Relaxed structures from a DFT study of the aqueous cleavage of the Si-Ge bond of SiF3-Ge(SiH3)3 (a cluster model of SiGe) by F⁻; 3 further explicit waters

They can include metastable forms and fragments. Learned potentials proposed many of the starting structures.

The reactants' complex (4 F, 1 Ge, 15 H, 3 O and 4 Si atoms, charge -1, singlet), relaxed in B3LYP-D4 in a continuum of water:
27
pbc="F F F"
F 0.368 -0.703 -3.935
Si -0.213 0.215 -2.707
F -1.786 0.021 -3.011
F 0.255 1.658 -3.253
Ge 0.815 -0.73 -0.788
Si 2.106 0.973 0.282
Si 2.272 -2.431 -1.632
Si -0.891 -1.711 0.571
F -0.906 1.244 1.407
O -1.259 1.715 -1.06
O 0.072 0.97 3.804
O -3.421 1.063 2.09
H 3.469 0.956 -0.315
H 2.236 0.68 1.73
H 1.533 2.325 0.083
H 3.278 -1.846 -2.557
H 2.992 -3.084 -0.507
H 1.498 -3.469 -2.361
H -0.537 -1.634 2.007
H -0.968 -3.152 0.2
H -2.219 -1.11 0.316
H -2.215 1.64 -1.193
H -1.121 1.539 -0.077
H -0.266 1.064 2.872
H 1.008 0.748 3.702
H -3.641 1.914 2.495
H -2.462 1.141 1.838

The products' complex (4 F, 1 Ge, 15 H, 3 O and 4 Si atoms, charge -1, singlet), relaxed in B3LYP-D4 in a continuum of water:
27
pbc="F F F"
F 2.248 1.111 -2.924
Si 0.567 1.15 -2.771
F 0.465 1.908 -4.223
F -1.158 1.131 -2.728
Ge 0.301 -1.059 0.93
Si 1.114 0.771 2.236
Si -0.764 -2.638 2.375
Si 2.106 -2.115 -0.226
F 0.534 -0.49 -2.809
O -1.52 2.79 0.102
O -3.135 0.769 -0.896
O 0.683 1.997 -1.367
H 1.769 0.252 3.466
H 2.107 1.579 1.485
H -0.006 1.66 2.647
H -1.887 -2.006 3.118
H -1.303 -3.789 1.604
H 0.217 -3.156 3.365
H 2.968 -1.119 -0.909
H 1.604 -3.093 -1.226
H 2.941 -2.85 0.762
H -0.739 -0.546 -0.083
H -2.183 2.088 -0.095
H -2.452 0.75 -1.599
H -1.341 2.709 1.051
H -2.988 -0.046 -0.392
H -0.146 2.242 -0.892

An intermediate (4 F, 1 Ge, 15 H, 3 O and 4 Si atoms, charge -1, singlet), relaxed in B3LYP-D4 in a continuum of water:
27
pbc="F F F"
F 0.709 1.82 -2.005
Si -0.393 0.588 -1.986
F -1.425 1.585 -1.014
F -1.485 0.699 -3.207
Ge -0.448 -1.168 -0.362
Si 1.751 -1.779 0.351
Si -1.785 -0.672 1.552
Si -1.359 -3.096 -1.445
F 0.636 -0.341 -2.972
O 1.51 2.028 2.09
O 3.003 1.907 -0.255
O -0.734 3.222 1.062
H 2.717 -1.706 -0.776
H 1.754 -3.172 0.875
H 2.225 -0.884 1.439
H -1.924 -1.872 2.421
H -1.171 0.409 2.365
H -3.149 -0.238 1.149
H -0.489 -3.524 -2.574
H -1.477 -4.234 -0.495
H -2.713 -2.809 -1.99
H -1.019 2.645 0.323
H 0.669 2.437 1.767
H 2.503 1.936 0.594
H 2.307 1.879 -0.932
H -1.477 3.216 1.684
H 1.266 1.124 2.34

An intermediate (4 F, 1 Ge, 15 H, 3 O and 4 Si atoms, charge -1, singlet), relaxed in B3LYP-D4 in a continuum of water:
27
pbc="F F F"
F -0.911 2.965 -0.941
Si -2.345 2.321 -0.297
F -3.772 1.685 0.338
F -3.092 3.744 -0.582
Ge 0.941 -1.323 0.611
Si -1.302 -2.206 0.644
Si 2.061 -3.45 0.738
Si 1.098 -1.097 -1.786
F -2.383 1.228 -1.507
O 1.787 2.878 -0.567
O 0.981 1.733 1.571
O -1.539 2.044 1.145
H -2.329 -1.153 0.379
H -1.608 -3.306 -0.325
H -1.66 -2.766 1.986
H 3.529 -3.332 0.47
H 1.96 -4.062 2.1
H 1.577 -4.511 -0.202
H 0.327 0.08 -2.292
H 0.634 -2.254 -2.616
H 2.508 -0.85 -2.226
H 2.25 2.268 -1.163
H 0.876 2.947 -0.922
H 1.096 0.722 1.415
H 1.416 2.183 0.749
H -0.022 1.89 1.444
H -2.076 1.624 1.835

An intermediate (4 F, 1 Ge, 15 H, 3 O and 4 Si atoms, charge -1, singlet), relaxed in B3LYP-D4 in a continuum of water:
27
pbc="F F F"
F -0.563 1.665 2.476
Si 0.148 0.162 2.122
F 0.646 -1.43 1.713
F 1.711 0.652 2.532
Ge 0.48 0.91 -0.224
Si 1.279 -0.682 -1.824
Si -1.406 1.898 -1.319
Si 2.134 2.639 -0.324
F -0.155 -0.355 3.699
O -0.084 -3.642 0.317
O -2.169 -2.003 -0.295
O -1.667 -0.448 1.722
H 1.815 -0.036 -3.058
H 2.381 -1.518 -1.267
H 0.208 -1.619 -2.267
H -1.989 3.01 -0.513
H -2.499 0.906 -1.534
H -1.075 2.465 -2.658
H 3.49 2.123 0.02
H 1.837 3.738 0.639
H 2.251 3.272 -1.67
H 0.303 -2.901 0.83
H 0.559 -3.826 -0.385
H -1.443 -2.672 -0.218
H -2.022 -1.562 -1.146
H -1.85 -1.017 0.899
H -2.32 0.27 1.731

An intermediate (4 F, 1 Ge, 15 H, 3 O and 4 Si atoms, charge -1, singlet), relaxed in B3LYP-D4 in a continuum of water:
27
pbc="F F F"
F 2.919 -0.286 2.545
Si 1.988 1.018 2.823
F 2.41 1.954 4.085
F 2.919 1.94 1.785
Ge -1.397 -0.952 -0.763
Si -2 -3.015 -1.865
Si 0.974 -1.433 -0.723
Si -1.237 0.323 -2.805
F 0.966 0.116 3.789
O -1.728 0.657 2.135
O 0.634 2.833 -0.239
O 0.63 1.412 1.863
H -1.898 -4.195 -0.949
H -3.423 -3.017 -2.332
H -1.2 -3.396 -3.072
H 1.54 -2.14 -1.917
H 1.803 -0.196 -0.584
H 1.359 -2.288 0.443
H -2.569 0.653 -3.404
H -0.44 -0.257 -3.933
H -0.602 1.663 -2.562
H -1.841 0.113 1.305
H -1.856 0.031 2.868
H 0.198 2.376 -0.981
H 1.529 3.031 -0.56
H 0.68 1.985 1.004
H -0.356 1.07 2.043

An intermediate (4 F, 1 Ge, 15 H, 3 O and 4 Si atoms, charge -1, singlet), relaxed in B3LYP-D4 in a continuum of water:
27
pbc="F F F"
F -1.556 -0.496 1.143
Si -1.517 0.69 -0.143
F -3.134 0.445 -0.349
F -1.529 1.838 -1.407
Ge 0.117 -0.635 -1.289
Si 2.268 0.063 -0.516
Si 0.064 -0.278 -3.648
Si -0.103 -2.963 -0.81
F -0.591 4.244 0.517
O 0.313 -1.15 3.009
O -0.484 1.437 3.525
O -1.1 1.897 0.945
H 3.368 -0.642 -1.227
H 2.418 -0.21 0.939
H 2.448 1.525 -0.728
H 0.975 -1.215 -4.361
H -1.308 -0.486 -4.185
H 0.484 1.108 -3.985
H 0.246 -3.251 0.606
H 0.791 -3.782 -1.675
H -1.5 -3.42 -1.042
H -0.305 -1.057 2.254
H 1.193 -1.181 2.604
H -0.079 0.538 3.486
H -0.911 1.671 1.896
H 0.238 2.032 3.78
H -0.807 3.279 0.664

A reactant or product on its own (3 F, 1 Ge, 9 H and 4 Si atoms, singlet), relaxed in B3LYP-D4 in a continuum of water:
17
pbc="F F F"
F 2.058 0.476 2.458
Si 2.004 -0.116 0.966
F 2.585 -1.608 1.106
F 3.147 0.687 0.173
Ge -0.124 0.006 -0.054
Si -0.904 2.239 0.319
Si -1.477 -1.647 1.029
Si 0.245 -0.47 -2.372
H -2.232 2.39 -0.324
H 0.051 3.207 -0.275
H -1.024 2.487 1.777
H -1.563 -1.35 2.48
H -2.834 -1.613 0.431
H -0.876 -2.989 0.828
H -1.061 -0.44 -3.075
H 0.857 -1.814 -2.514
H 1.148 0.554 -2.952
